Task: estimate the GGA-PBE result for TaWAs$_4$ in Cm, monoclinic.
Answer: lattice constant a 9.315 Å, lattice constant b 3.386 Å and lattice constant c 7.782 Å

When Zn (P63/mmc) is measured, the mean surface energy is 0.83 J/m² (at melting point).
Task: estimate the PBE+D3 result for a (10$\bar{1}$0) slab of hcp Zn in P6$_3$/mmc, hexagonal (13.7 Å thick layer).
Answer: surface energy 1.07 J/m2

Task: estimate the GGA-PBE result for B substituting for Si in 3C-SiC in F-43m (1 in 16).
Answer: lattice constant a 4.357 Å, mean distance from the doped site to its 4 nearest neighbours 1.753 Å and change in volume per atom -2.126 %

Task: estimate the PBE+D3(BJ) result for a P-on-Se substitution (site 3 of 6) in BiSb$_3$Se$_6$ in R3m, rhombohedral (4.17% P doping).
Answer: lattice constant a 4.029 Å, lattice constant c 56.14 Å, mean distance from the doped site to its 3 nearest neighbours 2.720 Å and change in volume per atom -1.511 %

Task: estimate the PBE0@PBE result for a (010) slab of CsGaSe$_3$ in P2$_1$/c, monoclinic (19.2 Å thick layer).
Answer: ionization potential 5.33 eV

Q: What does r²SCAN give for ZnCdAl4O8 in F-43m?
A: The calculated widest gap near the Fermi level is 3.901 eV and the calculated gap between filled and empty levels is 3.901 eV.

Task: estimate the SevenNet-0 (machine-learned potential) result for PdNiSi$_2$ in Pmn2$_1$, orthorhombic (remark: doubtful: it relaxed to a cell whose proportions differ from the given one's by over 8%; without LO-TO splitting).
Answer: highest zone-center phonon 372 cm-1

Task: estimate the r2SCANh result for a neutral Ga vacancy (site 4 of 4) in Ga4SbAs3 in P3m1 (32-atom cell) (remark: doubtful).
Answer: net spin moment of the cell 0.000 μB and largest spin moment on one atom 0.000 μB